Q: What does PBE0-D3(BJ)//ωB97X-D3(BJ) give for the formation of the CO⁺/RuBr2(CO)⁻ ion pair in electron collisions with free RuBr2(CO)2 molecules (remark: not checked against measurements)?
A: The thermochemical threshold energy at 0 K is 12.63 eV.

Q: What does DFT-r2SCAN give for interstitial H at the Frank partial of interstitial type in Si in Fd-3m (Burgers vector 1/3⟨111⟩, line along ⟨110⟩, fault plane (111), core structure: 5/7 ring, with every atom fourfold, one defect per 15.4 Å of line) (remark: this method missed its lab check)?
A: The binding energy to the dislocation (positive if they attract, Fermi level 0.16 eV above the valence band) is 0.72 eV and the binding energy to the dislocation (positive if they attract, Fermi level 0.42 eV above the valence band) is 0.87 eV.

Q: What does r2SCAN+rVV10 give for a C atom (in C7H18NSi, which has no bond to the surface; bonded to 2 H, N and C; one of 2 alike) of reacted trimethyl(pyrrolidino)silane (turned into C7H18NSi (with H from the slab, with no bond to the surface)) on TiN(111), with a full layer of O in the places of the next N, and H on one O in three (coverage 1.08 per nm²) (remark: an idealized termination; other products may be lower)?
A: The bond length C-H is 1.09 Å, the bond length C-N is 1.51 Å, the bond length C-C is 1.52 Å and the height above the adsorbate-free surface's top heavy atom is 2.7 Å.

Task: estimate the B2GP-PLYP-D3(BJ)//ωB97X-D3(BJ) result for gaseous ZnEt2(NH3) (name: amminediethylzinc) (remark: not checked against measurements; more diffuse functions might bind the anion more; the ion is at best metastable).
Answer: anion vertical detachment energy (the anion is in loosely held pieces) 0.21 eV

Task: estimate the optB88-vdW//r2SCAN+rVV10 result for a full inhibitor layer of ethanol (bound by EtOH + OH* → C2H5O* + H2O) on amorphous HfO2 with 6.7 OH per nm² (1.19 nm² cell, 5.9 molecules per nm²) (remark: r2SCAN+rVV10 missed its lab check on layers' densities and losses; one patch of a glass that a learned potential made).
Answer: mean reaction energy per molecule -0.18 eV and reaction energy of putting back the most weakly held molecule -0.02 eV

Task: estimate the LAK ΔSCF on r2SCAN geometries result for a Ga atom (with a share of the trapped electrons; neighbours O at 1.87, 1.92 and 2.12 Å; nearest metal In at 2.72 Å; 1.56 Å from the defect) at an O vacancy holding one H (charge -1; as H on metal; the missing O was bonded to 3 In and 1 Ga; nearest metals Ga at 1.6 Å, In at 2.2 Å, In at 2.4 Å, In at 2.5 Å and Ga at 3.4 Å) in amorphous mixed oxide of indium, gallium and zinc in the atomic proportions 2:1:2 (remark: not checked against measurements; a learned potential made the glass; it may ionize in a larger cell; metals trap two of the electrons, and in HSE06 such forms are almost never as stable as charge +1; includes a lasting rearrangement of the glass; without the cell's charged background, about 0.2 eV higher per unit of positive charge).
Answer: core-level Ga 2p binding-energy shift (relative to its element's mean in the defect-free film) -0.39 eV

Q: What does a mean-field microkinetic model on RPBE//rev-vdW-DF2 (worse than guessing on published processes) give for thermal ALD of TiSi2 on Si-terminated C54-TiSi2(111) from Ti(N(CH3)2)2Cl2, then SiH3N(CH3)2 (doses: 10 Pa for 2 s then 100 Pa for 10 s, with 5 s purges) (remark: this model missed its lab check; growth from the precursor alone may be false; the model has no sink for the precursor's carbon, so any that stays limits growth; saturation is unsure, as dense layers rebuild the surface; no growth of TiSi2, with solid SiC favoured; that may be false, as this functional puts deposition too far uphill)?
A: The net Si growth per cycle (100 °C) is 0.00 atoms/nm² and the net Ti growth per cycle (100 °C) is 0.00 atoms/nm².

Task: estimate the B3LYP-D4/C-PCM result for the second intermediate (IM2) in Si-N bond cleavage by H3PO4(aq) in silicon nitride modeled as the cluster Si(NH2)2F-NHSiH3 (no further explicit waters, etchant at 1 mol/L, associative path; at this point: adduct).
Answer: Si-N distance (bond to the leaving group) 1.948 Å, Si-O distance (new bond) 1.665 Å and angle between the new bond and the bond to the leaving group 91 degrees

Q: What does optB88-vdW//rev-vdW-DF2 give for cyclo[CH(O)CH2CH2CHCHCH2CH2CH]* → cyclo[CCH(O)CH2CH2CHCHCH2CH2]* + H* on Ir(111) (remark: the same calculation in rev-vdW-DF2 missed its lab check)?
A: The activation barrier from the adsorbed reactant is 0.27 eV.

Task: estimate the r2SCAN-D4/SMD//B3LYP-D4 result for the aqueous cleavage of the Hf-O bond of Hf(OH)3-OAl(OH)2(H2O) (a cluster model of doped or mixed HfO2) by HF2⁻ (3 further explicit waters, etchant at 1 mol/L, an alternative to the lowest path found, a path on which the metal first binds the new group) (remark: this method missed its lab check; the metal has fewer neighbors than in many solids, so may react far more easily than its film; the metal may hold too few waters; ωB97M-V's barriers on metals are below measured ones; forms with a further bridge, which can be much lower, were left out).
Answer: Gibbs energy barrier at 25 °C (largest rise from the reactants or any minimum reached first) 60.4 kJ/mol

Q: What does transition-state theory on ωB97M-V//r2SCAN+rVV10 give for tricarbonyl(2,3-dimethylbutadiene)ruthenium adsorbed on a full inhibitor layer of acetic acid (bound by AcOH + OH* → C2H3O2* + H2O; 3.4 per nm²) on a-SiO2 slab with 4.1 surface OH per nm² (lateral cell area 1.45 nm², under 10 Pa of gas) (remark: not checked against measurements; one patch of a glass that a learned potential made; the slab has a lower form; with estimated vibrations)?
A: The log10 of the equilibrium fractional coverage by the intact molecule, ignoring reactions (250 °C) is -7.3.

Task: estimate the DFT-r2SCAN result for the F-for-O substitution in amorphous Ga-Zn oxide with 1 Ga to every 5 Zn (oxygen site, original nearest neighbors: Ga 1.80 Å, Zn 1.89 Å, Zn 1.98 Å) (remark: a learned potential made the glass; not checked against measurements; one site in one model; the ion has left its site, so it's more like an interstitial near a neutral vacancy).
Answer: transition level below conduction band (+1/-1) -1.00 eV